Simulation summary

Within r2SCAN meta-GGA, the SrMnZrN₃ (010) surface (P2₁/m) (9.9 Å film) (remark: doubtful) is found to have an electron affinity of 2.82 eV.
Within rev-vdW-DF2, a neutral Y-on-Sc antisite in YScIn2N4 (P2/m) (32-atom cell, from the pure elements) (remark: doubtful: it includes the strain energy of another functional's geometry) is found to have an E_f of 0.13 eV.
BaSi₂ (P6/mmm) was studied in DFT (PBEsol), where its electronic DOS in a window of about ±0.4 eV centered on the Fermi energy equals 0.531 states/eV per atom.
Within mBEEF, the HfWO₄ (110) surface (I4₁md) (9.6 Å film) (remark: doubtful: it includes the strain energy of another functional's geometry) is found to have a surface energy per unit area of 1.14 J m⁻².